•N≡Ga3 dangling bond with an added H, near the interface of Si$_{3}$N$_{4}$ on polar-face GaN, at a depth of 1.0 Å in GaN, measured from interface 2 between its N face (000$\bar{1}$) and Si$_{3}$N$_{4}$ | HISS (remark: one site in one model; the defect moves or rebonds away from this site; a lower structure may be missing; not checked against measurements) | passivation energy ΔE$_{pass}$ w.r.t. molecular H$_{2}$ at E$_{F}$ − E$_{VBM}$ = E$_{g}$/2 in GaN (< 0 if exothermic): -1.38 eV
nitrogen on the oxygen site with added hydrogen near the interface of a-HfO$_{2}$ on a-InGa$_{3}$Zn$_{2}$O$_{8}$, d$_{int}$ = 2.3 Å (in a-InGa$_{3}$Zn$_{2}$O$_{8}$, from interface #1) | r2SCAN (remark: one site in one model; includes a wider rearrangement of the stack; its depth differs with its charge; the passivant doesn't stay bonded at the defect; not checked against measurements) | passivation reaction energy referenced to H$_{2}$ molecules, with the Fermi level at mid-gap of amorphous InGa$_{3}$Zn$_{2}$O$_{8}$ (negative = exothermic): -1.25 eV
complex of one aluminum vacancy and 3 hydrogen atoms near the a-Al$_{2}$O$_{3}$/a-InGaZnO$_{4}$ interface, d$_{int}$ = 1.8 Å (in a-Al$_{2}$O$_{3}$, from interface #1) | HISS (remark: one site in one model; not checked against measurements) | passivation reaction energy referenced to H$_{2}$ molecules, with the Fermi level at mid-gap of amorphous InGaZnO$_{4}$ (negative = exothermic): -8.46 eV
N on Si's site with added H near the interface of nitrided SiO2 on Si(001), 7.6 Å deep in Si, measured from interface 1 | HSE06 (remark: one site in one model; the passivant doesn't stay bonded at the defect; not checked against measurements) | reaction energy ΔE for passivation with a reservoir of H$_{2}$ molecules (Fermi level in the middle of the silicon band gap, negative when exothermic): -0.68 eV
V_O–2H complex near the Al$_{2}$O$_{3}$/Al$_{0.25}$Ga$_{0.75}$N(0001) interface, 0.8 Å deep in a-Al$_{2}$O$_{3}$ on Ga-face Al$_{0.25}$Ga$_{0.75}$N (0001), interface 1 | r2SCAN (remark: one site in one model; a nearby site is lower; a lower state of another sort isn't counted; a lower structure may be missing; not checked against measurements) | passivation energy ΔE$_{pass}$ w.r.t. molecular H$_{2}$ at E$_{F}$ − E$_{VBM}$ = E$_{g}$/2 in Al$_{0.25}$Ga$_{0.75}$N (< 0 if exothermic): -0.20 eV
Si vacancy with added 3 H near the interface of SiO2 on 4H-SiC(11-20), 4H-SiC side, 2.3 Å from interface no. 1 | HSE06 (remark: one site in one model; the defect moves or rebonds away from this site; its rebonding leaves an atom further out short of a bond; not checked against measurements) | passivation reaction energy E$_{r}$ w.r.t. H$_{2}$ molecules, with the Fermi energy at the centre of the 4H-SiC band gap (negative values exothermic): -3.91 eV
C on N's site with added H near the interface of pseudomorphic Al0.25Ga0.75N on GaN(0001), at a depth of 4.2 Å in GaN, measured from interface 1 between its Ga face (0001) and Al$_{0.25}$Ga$_{0.75}$N | HSE06 (remark: one site in one model; not checked against measurements) | passivation energy ΔE$_{pass}$ w.r.t. molecular H$_{2}$ at E$_{F}$ − E$_{VBM}$ = E$_{g}$/2 in GaN (< 0 if exothermic): -0.28 eV
SiO2 on Si0.5Ge0.5(001) strained to Si, Si dangling bond (backed by two Si and one Ge, a model of the Pb1 centre) with added H near the interface, 1.0 Å into the Si0.5Ge0.5 from interface 1 | HSE06 (remark: one site in one model; a lower structure may be missing; this method missed its lab check) | passivation energy ΔE$_{pass}$ w.r.t. molecular H$_{2}$ at E$_{F}$ − E$_{VBM}$ = E$_{g}$/2 in Si$_{0.5}$Ge$_{0.5}$ (< 0 if exothermic): -1.06 eV